DFT results

r2SCAN predicts that a dilute Fe impurity in distrontium rhodate (I4/mmm) (remark: it replaces Rh; with a chemical potential of -1.28 eV for the replaced atom) has a ΔH_sol (elemental solute reference) of -3.60 eV.
r2SCAN gives a dilute Se impurity in Ti3GaN2 (P63/mmc) (remark: it replaces Ga; with a chemical potential of -0.75 eV for the replaced atom) a ΔH_sol (elemental solute reference) of -0.81 eV.